Computed values

Task: estimate the LC-ωPBE-D3(BJ)/SMD//B3LYP-D4 result for Si–Si bond oxidation in Si(SiH3)(OH)2-SiH3 (Si cluster model) by aqueous HO2⁻ (stepwise oxidative pathway, 1 M etchant, 2 added explicit waters) (remark: this method missed its lab check).
Answer: Gibbs energy of the reactant complex relative to the separated reactants (25 °C) 1.5 kJ/mol, Gibbs energy of the first transition state relative to the separated reactants (Si-O forms, 25 °C) 22.3 kJ/mol, Gibbs energy of the intermediate relative to the separated reactants (adduct, 25 °C) 9.7 kJ/mol, Gibbs energy of the second transition state relative to the separated reactants (Si-O forms, Si-Si breaks, O-O breaks and H transfer, 25 °C) 36.7 kJ/mol and Gibbs energy of the product complex relative to the separated reactants (25 °C) -538.9 kJ/mol

Task: estimate the DFT (r2SCAN) result for the fcc Rh(111) / Ti-terminated C49 TiSi2(010) junction (listed from the bottom up, matched at 12:6 surface cells, strained by up to 1.8%, each crystal's close-packed rows turned from the last one's by 14°) (remark: an idealized interface).
Answer: interlayer spacing (between the lower Rh and the upper TiSi2) 2.06 Å, shortest Rh-Si distance (between the lower Rh and the upper TiSi2) 2.40 Å and shortest Rh-Ti distance (between the lower Rh and the upper TiSi2) 2.34 Å

Task: estimate the r2SCAN+rVV10 result for AlN(0001), with three F for every four top Al atoms, after adsorbing 2.0 HF per nm² (1.00 nm² cell) (remark: a rebuilt layer, which a real surface needn't reach; the polar slab has an unscreened field).
Answer: mean Bader charge before the modification (lifted surface N bonded to 2 H of the added atoms) -2.46 e, mean Bader charge after the modification (lifted surface N bonded to 2 H of the added atoms) -1.66 e, mean length of the intact back bonds to Al before the modification (lifted surface N bonded to 2 H of the added atoms) 1.921 Å and mean length of the intact back bonds to Al after the modification (lifted surface N bonded to 2 H of the added atoms) 1.980 Å

Task: estimate the hybrid DFT (HSE06) result for Zr on La's site in rhombohedral LaAlO3 (R-3c) (remark: this method missed its lab check on levels).
Answer: emission width at 300 K (hole capture at charge 0) 0.69 eV

Q: What does DFT (r2SCAN) give for diffusion of the pair of substitutional B and a vacancy on Si sites along the (101) twin boundary in C54 TiSi2 (axes ordered a < b < c) (remark: not checked against measurements)?
A: The migration barrier (along [010]) is 1.89 eV, the migration barrier (along [-101]) is 1.65 eV, the migration barrier in the easiest direction minus the bulk's is 0.67 eV and the migration barrier in the easiest direction minus the bulk's, plus the segregation energy is -0.75 eV.

Task: estimate the rev-vdW-DF2 result for the reaction Ni(CH2CHCH2)2* → Ni(CH2CHCH2)* + CH2CHCH2* on Ni/Si-terminated NiSi(111) precovered with 5.2 CH3 per nm² (1.16 nm² cell) (remark: the saddle has no imaginary mode on a rigid slab; the surface itself rearranges; the layer rearranges into a higher form than its reference, and a lower one may exist; getting through the layer probably has a higher barrier; the saddle is mainly another motion than the bond's breaking).
Answer: Ni-C distance in the transition state (breaking bond) 2.21 Å, net Bader charge on the adsorbate in the transition state -2.01 e and zero-point correction to the forward barrier 0.01 eV

Task: estimate the r2SCAN molecular dynamics result for the recoil ejection of O from the surface of rearranged form of fluorinated wurtzite ZnO(10-10), with F (kick along the outward normal to the O atom, which has 4 O-Zn bonds to the surface and lies 1.75 Å below the highest atom, 1.34 nm² cell at 0 K, one trajectory after a recoil of 7.915 eV).
Answer: magnetic moment within the O's atomic spheres (at 73.95 fs) 1.56 μB and magnetic moment within the O's atomic spheres (at 94.95 fs) 1.57 μB

Q: What does HSE06 at r2SCAN's lattice give for the N_O–Y_Hf center in hafnon (HfSiO4) (charge 0, Cs symmetry, local vibrational mode: the only one, mainly a stretch of Si-N, in a phonon gap) (remark: its lab check passed, but had no case like this)?
A: The harmonic wavenumber is 836 cm-1.

Task: estimate the ωB97M-V//r2SCAN+rVV10 result for the etch step (*Ge)2GeF2 + Cl2(g) → (*Ge)GeClF2 + *GeCl (Cl2 breaking the Ge-Ge back bond; once the site has reacted with 1 F2) on Ge(111), with one F on each top Ge atom (1.25 nm² cell) (remark: r2SCAN+rVV10 missed its lab check on barriers; a lower path may exist; an adsorbed atom starts beneath the surface; its electronic state is in doubt; other bonds change too).
Answer: reverse barrier 2.75 eV

Task: estimate the r2SCAN molecular dynamics result for one impact of a neutral 25 eV Ar atom on hydroxylated monoclinic HfO2 (-111) with terminal and bridging OH densities of 2.3 and 2.3 nm⁻², after substitution of Cl for OH at 4.6 nm⁻² (incident along the surface normal, on a trajectory passing 0.71 Å from the Cl atom 1.5 Å above the top and 0.86 Å from the Hf atom 0.8 Å below the top, substrate at 0 K) (remark: not checked against measurements; an atom too slow to escape was removed all the same; one trajectory, not a mean).
Answer: number of the slab's bonds left broken (between the atoms that remain, after relaxing) 0.00

Task: estimate the r2SCAN ΔSCF result for an O atom (neighbours Ga at 1.83 Å (which has 4 O), Zn at 1.95 Å (4 O), Ga at 1.96 Å (3 O); 2.96 Å from the defect) at an O vacancy with one H 2.0 Å away (charge -1; as H on metal; the missing O was bonded to 1 In and 2 Ga; the metals nearest to the vacant site are Ga at 1.5 Å, In at 1.6 Å, Ga at 2.3 Å, Ga at 3.3 Å and Zn at 3.6 Å) in non-crystalline In–Ga–Zn oxide with [In]:[Ga]:[Zn] = 1:4:1 (remark: not checked against measurements; a learned potential made the glass; metals trap two of the electrons, and in HSE06 such forms are almost never as stable as charge +1; without the cell's charged background, about 0.2 eV higher per unit of positive charge).
Answer: core-level O 1s binding-energy shift (relative to its element's mean in the defect-free film) 0.26 eV

Q: What does HSE06 on r2SCAN geometries give for an O atom (bonded to 1 Ga and 2 Zn; 2.73 Å from the defect) at interstitial H (charge +1; as a hydroxyl; nearest metals Zn at 2.5 Å, Ga at 2.5 Å, Zn at 2.5 Å, Zn at 2.6 Å and Zn at 2.7 Å) in a-Ga-Zn-O (cation ratio Ga:Zn = 1:5) (remark: such values missed their lab check; a learned potential made the glass)?
A: The quadrupole coupling C_Q of ¹⁷O is 5.24 MHz.